Calculated properties

Crystal	System	Functional	Remark	Result
NH₃* → NH₂* + H* on ethylbenzene-precovered Ru(101̄5) (1.8 molecules/nm²)	1.69 nm² cell, PhEt: ethylbenzene	r2SCAN+rVV10//rev-vdW-DF2	not checked against measurements	reaction energy at infinite separation of the adsorbed species -0.87 eV
the reaction CCHCHCHCCHCHC* → CHCHCCHCHCHC* + C* on Pt(111)	-	optB88-vdW//rev-vdW-DF2	not checked against measurements	reaction energy at infinite separation of the adsorbed species 0.02 eV
reaction Ni(tmeda)Cl2* → Ni(CH3N(CH2)CH2CH2N(CH3)CH3)Cl2* + H* on Al/Ni-terminated NiAl(110)	tmeda: tetramethylethylenediamine	rev-vdW-DF2	this method puts whole depositions too far uphill	reaction energy at infinite separation of the adsorbed species -0.36 eV
the reaction Ta(CH3)(NH)Cl* → Ta(CH3)(NH)* + Cl* on N-terminated ε-TaN(10-11)	-	optB88-vdW//rev-vdW-DF2	this method puts whole depositions too far uphill	reaction energy at infinite separation of the adsorbed species 0.24 eV
SiO₂(101) (α-cristobalite) with a surface hydroxyl density of 4.9 nm⁻² in the form of single silanols	etch step (*NH)3SiF + HF(g) + HF(g) → (*NH)2SiF2 + *NH2 + HF(g) (HF breaking the Si-N back bond, with a second HF as the proton's relay; NH in place of three of the site's O neighbours), lateral cell area of 1.63 nm²	ωB97M-V//r2SCAN+rVV10 with a CCSD(T) cluster correction	not checked against measurements	reaction energy from the separated reactants to the separated products -0.41 eV; reaction energy with products still adsorbed, relative to the separated reactants -0.86 eV
CH₃CCHC(CH₃)O* dissociation to CH₃C(O)CHCCH₂* + H* on the RuAl(110) surface exposing both Al and Ru	-	optB88-vdW//rev-vdW-DF2	not checked against measurements	reaction energy at infinite separation of the adsorbed species -0.23 eV
otherwise clean 2×2 adatom reconstruction of Ge(111)	reaction CH3* + H* → CH4(g) (recombinative desorption) at an adatom and the nearest rest atom (Ge-CH3 and Sn-H), 1.66 nm² slab cell	HSE06-D3(BJ)//r2SCAN+rVV10	not checked against measurements	reaction energy ΔEr to the isolated products -0.07 eV; ΔE(ads. products), pre-desorption reaction energy -0.18 eV; desorption energy of the volatile product 0.11 eV
P loss from adsorbed Mo(NH₃)P(PF₃)₃ to give Mo(NH₃)(PF₃)₃* and P* on β-Mo₂N(001) with Mo/N termination	-	r2SCAN+rVV10//rev-vdW-DF2	this method puts whole depositions too far uphill	reaction energy at infinite separation of the adsorbed species -0.49 eV